DFT results

When MoF6 adsorbed on bare a-HfO2 (in-plane cell area 1.19 nm²) is calculated with ωB97M-V//r²SCAN+rVV10 (remark: not checked against measurements; a lower, reacted state exists; includes a rearrangement of the surface; one patch of a glass that a learned potential made), the energy change on adsorption of the intact molecule (negative if bound) is -3.12 eV.